Computed values

crystal	case	method	remark	CQ(⁶⁹Ga) [MHz]	Voronoi spin population of the atom [electrons]
monoclinic Ga₂O₃	complex of In incorporated on the Ga sublattice and an O-site vacancy, charge +1, spin 1/2, on the Ga site with 4 O at a mean 1.84 Å and the O site with 3 Ga at a mean 1.91 Å, about Cs symmetry, nucleus: Ga with 5 O at 1.90 to 2.03 Å, 3.31 Å from the atom with the most spin, mean of 2 alike	r²SCAN on HSE06 geometries	this charge is never the stable one	23.1	0.063
wurtzite GaN	complex of P incorporated on the N sublattice and P incorporated on the N sublattice, charge +1, spin 1/2, about Cs symmetry, nucleus: Ga with 4 N at 1.94 to 1.96 Å, 3.3 Å from the atom with the most spin, mean of 2 alike	DD-PBE0 on HSE06 geometries	this charge is never the stable one	5.12	0.001